DFT results

HSE06 on r2SCAN geometries gives an O atom (neighbours Ga at 1.90 Å (which has 4 O), Ga at 1.91 Å (3 O), Ga at 1.94 Å (4 O); 2.68 Å from the defect) at an O vacancy holding one H (charge 0; as H on metal; the missing O was bonded to 2 Ga and 1 Zn; nearest metals Zn at 1.9 Å, Ga at 2.0 Å, Ga at 2.5 Å, Ga at 2.7 Å and Ga at 3.2 Å) in non-crystalline Ga-Zn oxide of metal composition Ga:Zn = 2:1 (remark: not checked against measurements; a learned potential made the glass; this form is never the stable one in HSE06) an isotropic ¹⁷O hyperfine coupling of -71.0 MHz, a principal ¹⁷O hyperfine value (smallest in size) of -57.0 MHz, a principal ¹⁷O hyperfine value (middle in size) of -57.0 MHz and a principal ¹⁷O hyperfine value (largest in size) of -100 MHz.
LAK on r2SCAN geometries predicts that an O atom (neighbours Ga at 1.91 Å (which has 3 O), Zn at 1.95 Å (3 O), Zn at 1.97 Å (4 O), In at 2.35 Å (5 O); 2.85 Å from the defect) at an O vacancy (charge +1; the missing O was bonded to 1 In, 2 Ga and 1 Zn; nearest metals Ga at 1.9 Å, Ga at 2.1 Å, In at 2.3 Å, Zn at 2.5 Å and Ga at 2.9 Å) in low-density amorphous InGaZnO$_{4}$ (4.75 g/cm³) (remark: not checked against measurements; a learned potential made the glass; this form is never the stable one in HSE06) has an isotropic ¹⁷O hyperfine coupling of -94.0 MHz, a principal ¹⁷O hyperfine value (smallest in size) of -87.0 MHz, a principal ¹⁷O hyperfine value (middle in size) of -87.0 MHz and a principal ¹⁷O hyperfine value (largest in size) of -109 MHz.
LAK on r2SCAN geometries predicts that an O atom (neighbours Ga at 1.84 Å (which has 5 O), Zn at 2.00 Å (5 O), In at 2.20 Å (5 O), In at 2.20 Å (6 O); 2.96 Å from the defect) at an O vacancy (charge +1; the missing O was bonded to 2 In and 2 Ga; nearest metals In at 2.0 Å, In at 2.4 Å, Ga at 2.4 Å, Ga at 2.7 Å and Zn at 3.1 Å) in amorphous In-Ga-Zn oxide (In:Ga:Zn = 2:3:1) (remark: not checked against measurements; a learned potential made the glass; it may ionize in a larger cell; this form is never the stable one in HSE06) has an isotropic ¹⁷O hyperfine coupling of -54.0 MHz, a principal ¹⁷O hyperfine value (smallest in size) of -46.8 MHz, a principal ¹⁷O hyperfine value (middle in size) of -46.9 MHz and a principal ¹⁷O hyperfine value (largest in size) of -68.3 MHz.
LAK on r2SCAN geometries gives an O atom (neighbours Ga at 1.85 Å (which has 4 O), Ga at 1.86 Å (3 O), Zn at 1.89 Å (4 O); 3.05 Å from the defect) at an O vacancy holding one H (charge 0; as H on metal; the missing O was bonded to 2 Ga and 2 Zn; nearest metals Zn at 1.8 Å, Zn at 2.2 Å, Ga at 2.7 Å, Ga at 3.1 Å and Ga at 3.4 Å) in amorphous oxide with a metal composition of In:Ga:Zn = 1:3:6 (remark: not checked against measurements; a learned potential made the glass; this form is never the stable one in HSE06) an isotropic ¹⁷O hyperfine coupling of -86.0 MHz, a principal ¹⁷O hyperfine value (smallest in size) of -74.0 MHz, a principal ¹⁷O hyperfine value (middle in size) of -74.0 MHz and a principal ¹⁷O hyperfine value (largest in size) of -109 MHz.
HSE06 on r2SCAN geometries predicts that an O atom (neighbours Ga at 1.83 Å (which has 3 O), Ga at 1.87 Å (4 O), Zn at 2.02 Å (4 O); 3.07 Å from the defect) at an O vacancy (charge +1; the missing O was bonded to 3 Ga; nearest metals Ga at 1.7 Å, Ga at 1.9 Å, Ga at 2.6 Å, Ga at 3.4 Å and Zn at 3.4 Å) in amorphous oxide with a metal composition of In:Ga:Zn = 1:2:1 (remark: not checked against measurements; a learned potential made the glass; this form is never the stable one in HSE06) has an isotropic ¹⁷O hyperfine coupling of -30.0 MHz, a principal ¹⁷O hyperfine value (smallest in size) of -16.0 MHz, a principal ¹⁷O hyperfine value (middle in size) of -16.2 MHz and a principal ¹⁷O hyperfine value (largest in size) of -57.7 MHz.
LAK on r2SCAN geometries predicts that an O atom (neighbours Ga at 1.85 Å (which has 4 O), Ga at 1.89 Å (4 O), In at 2.40 Å (6 O); 2.05 Å from the defect) at an O vacancy (charge +1; the missing O was bonded to 1 In, 1 Ga and 1 Zn; nearest metals Zn at 1.7 Å, Ga at 2.0 Å, In at 2.2 Å, Ga at 2.8 Å and Zn at 3.5 Å) in amorphous In-Ga-Zn oxide (In:Ga:Zn = 2:1:1) (remark: not checked against measurements; a learned potential made the glass; it may ionize in a larger cell; this form is never the stable one in HSE06) has an isotropic ¹⁷O hyperfine coupling of -41.3 MHz, a principal ¹⁷O hyperfine value (smallest in size) of -32.6 MHz, a principal ¹⁷O hyperfine value (middle in size) of -32.7 MHz and a principal ¹⁷O hyperfine value (largest in size) of -58.6 MHz.
r²SCAN gives an O atom (neighbours Ga at 1.92 Å (which has 3 O), Ga at 1.99 Å (4 O), Zn at 2.09 Å (5 O), In at 2.29 Å (5 O); 2.83 Å from the defect) at an O vacancy holding one H (charge 0; as H on metal; the missing O was bonded to 2 Ga and 1 Zn; nearest metals Ga at 1.7 Å, Zn at 1.9 Å, Ga at 1.9 Å, Ga at 2.9 Å and Zn at 3.5 Å) in amorphous oxide with a metal composition of In:Ga:Zn = 1:3:2 (remark: not checked against measurements; a learned potential made the glass; this form is never the stable one in HSE06) an isotropic ¹⁷O hyperfine coupling of -40.2 MHz, a principal ¹⁷O hyperfine value (smallest in size) of -33.5 MHz, a principal ¹⁷O hyperfine value (middle in size) of -33.6 MHz and a principal ¹⁷O hyperfine value (largest in size) of -53.6 MHz.
LAK on r2SCAN geometries predicts that an O atom (neighbours Ga at 1.90 Å (which has 4 O), Ga at 1.96 Å (4 O), Zn at 1.99 Å (3 O), Zn at 2.19 Å (4 O); 2.9 Å from the defect) at an O vacancy holding one H (charge 0; as H on metal; the missing O was bonded to 1 Ga and 2 Zn; nearest metals Ga at 1.6 Å, Zn at 1.7 Å, Zn at 2.3 Å, Ga at 3.2 Å and Ga at 3.4 Å) in non-crystalline Ga-Zn oxide of metal composition Ga:Zn = 1:1 (remark: not checked against measurements; a learned potential made the glass; this form is never the stable one in HSE06) has an isotropic ¹⁷O hyperfine coupling of -35.5 MHz, a principal ¹⁷O hyperfine value (smallest in size) of -27.2 MHz, a principal ¹⁷O hyperfine value (middle in size) of -27.4 MHz and a principal ¹⁷O hyperfine value (largest in size) of -52.0 MHz.
LAK on r2SCAN geometries predicts that an O atom (neighbours Ga at 1.92 Å (which has 4 O), Ga at 1.92 Å (3 O), In at 2.39 Å (7 O), In at 2.44 Å (6 O); 3.07 Å from the defect) at an O vacancy (charge +1; the missing O was bonded to 2 In and 1 Ga; nearest metals Ga at 1.8 Å, In at 2.5 Å, In at 2.6 Å, Ga at 2.9 Å and In at 3.6 Å) in amorphous In-Ga oxide (In:Ga = 3:1) (remark: not checked against measurements; a learned potential made the glass; it may ionize in a larger cell; this form is never the stable one in HSE06) has an isotropic ¹⁷O hyperfine coupling of -46.6 MHz, a principal ¹⁷O hyperfine value (smallest in size) of -36.3 MHz, a principal ¹⁷O hyperfine value (middle in size) of -36.4 MHz and a principal ¹⁷O hyperfine value (largest in size) of -67.2 MHz.
r²SCAN gives an O atom (neighbours Ga at 1.92 Å (which has 5 O), Ga at 1.95 Å (3 O), In at 2.19 Å (5 O); 2.67 Å from the defect) at an O vacancy (charge +1; the missing O was bonded to 3 Ga; nearest metals Ga at 1.8 Å, Ga at 2.4 Å, Ga at 2.8 Å, Ga at 2.9 Å and Ga at 3.1 Å) in amorphous oxide with a metal composition of In:Ga:Zn = 1:4:1 (remark: not checked against measurements; a learned potential made the glass; this form is never the stable one in HSE06) an isotropic ¹⁷O hyperfine coupling of -57.7 MHz, a principal ¹⁷O hyperfine value (smallest in size) of -47.0 MHz, a principal ¹⁷O hyperfine value (middle in size) of -47.3 MHz and a principal ¹⁷O hyperfine value (largest in size) of -78.7 MHz.
HSE06 on r2SCAN geometries predicts that an O atom (neighbours Ga at 1.85 Å (which has 3 O), Ga at 1.85 Å (4 O), Zn at 1.94 Å (3 O); 2.44 Å from the defect) at an O vacancy (charge +1; the missing O was bonded to 3 Ga and 1 Zn; nearest metals Ga at 1.6 Å, Zn at 2.2 Å, Ga at 2.5 Å, Ga at 2.5 Å and Ga at 3.2 Å) in non-crystalline Ga-Zn oxide of metal composition Ga:Zn = 5:1 (remark: not checked against measurements; a learned potential made the glass; this form is never the stable one in HSE06) has an isotropic ¹⁷O hyperfine coupling of -82.0 MHz, a principal ¹⁷O hyperfine value (smallest in size) of -70.0 MHz, a principal ¹⁷O hyperfine value (middle in size) of -71.0 MHz and a principal ¹⁷O hyperfine value (largest in size) of -105 MHz.
HSE06 on r2SCAN geometries predicts that an O atom (neighbours In at 2.08 Å (which has 4 O), In at 2.12 Å (6 O), Zn at 2.24 Å (5 O), In at 2.25 Å (6 O); 2.97 Å from the defect) at an O vacancy (charge +1; the missing O was bonded to 3 In; nearest metals In at 1.8 Å, In at 2.0 Å, In at 2.2 Å, In at 3.6 Å and In at 3.6 Å) in amorphous In-Zn oxide (In:Zn = 5:1) (remark: not checked against measurements; a learned potential made the glass; this form is never the stable one in HSE06) has an isotropic ¹⁷O hyperfine coupling of -23.2 MHz, a principal ¹⁷O hyperfine value (smallest in size) of -12.3 MHz, a principal ¹⁷O hyperfine value (middle in size) of -12.4 MHz and a principal ¹⁷O hyperfine value (largest in size) of -44.8 MHz.
LAK on r2SCAN geometries predicts that an O atom (neighbours Ga at 1.80 Å (which has 3 O), Zn at 2.10 Å (4 O), In at 2.32 Å (6 O), In at 2.34 Å (6 O); 2.58 Å from the defect) at an O vacancy (charge +1; the missing O was bonded to 1 In, 1 Ga and 2 Zn; nearest metals Ga at 1.7 Å, Zn at 1.8 Å, Zn at 2.0 Å, In at 2.6 Å and Zn at 3.3 Å) in amorphous oxide with a metal composition of In:Ga:Zn = 5:1:6 (remark: not checked against measurements; a learned potential made the glass; this form is never the stable one in HSE06) has an isotropic ¹⁷O hyperfine coupling of -28.4 MHz, a principal ¹⁷O hyperfine value (smallest in size) of -18.1 MHz, a principal ¹⁷O hyperfine value (middle in size) of -18.7 MHz and a principal ¹⁷O hyperfine value (largest in size) of -48.5 MHz.
r²SCAN gives an O atom (neighbours Zn at 1.93 Å (which has 5 O), In at 2.03 Å (4 O), In at 2.08 Å (5 O); 3.21 Å from the defect) at an O vacancy (charge +1; the missing O was bonded to 1 In and 2 Zn; nearest metals Zn at 1.5 Å, In at 2.0 Å, Zn at 2.6 Å, Zn at 3.3 Å and Zn at 3.4 Å) in amorphous In-Ga-Zn oxide (In:Ga:Zn = 2:1:3) (remark: not checked against measurements; a learned potential made the glass; it may ionize in a larger cell; this form is never the stable one in HSE06) an isotropic ¹⁷O hyperfine coupling of -51.1 MHz, a principal ¹⁷O hyperfine value (smallest in size) of -38.5 MHz, a principal ¹⁷O hyperfine value (middle in size) of -39.1 MHz and a principal ¹⁷O hyperfine value (largest in size) of -75.5 MHz.